Calculated properties

[hybrid DFT (HSE06)] Aurivillius-phase Bi2O9SrTa2 [Cmc2_1], Fe atom occupying a Ta lattice site: nearest-neighbour Fe–O distance, charge state -3 = 2.00 Å, distance of the Fe atom from the lattice site, charge -3 = 0.06 Å